Calculated properties

Task: estimate the WC result for Sc₂SeSF₂ (P4mm) (1/1 SL).
Answer: me* 0.47 mₑ

Q: What does r2SCAN give for CaMgTaN₃ (C2)?
A: The me* is 0.58 mₑ.

Q: What does PET-OMat-S (machine-learned potential) give for Ta₄V₂FeRu (P4/mmm) (2/2 SL)?
A: The formation energy is -0.2 eV/atom.

Task: estimate the r2SCAN result for BaPtGaSnGe (Aem2) (1 + 1 superlattice).
Answer: calculated band gap 0.0 eV